DFT results

Compound; Symmetry; Case; Functional; Remark; Result
tetragonal Ca2KCsSb2; P4mm; -; HSEsol; -; electron effective mass 0.24 electron masses
trigonal MnTi6P2; P31m; vanadium substitutional on titanium (12-fold site), 1-in-18 replacement; HSE; doubtful: the cells may differ in a second way, such as a distortion that only some of them made, so their differences needn't come from the stated change; density of states within about 0.4 eV of the Fermi level 0.620 states/eV per atom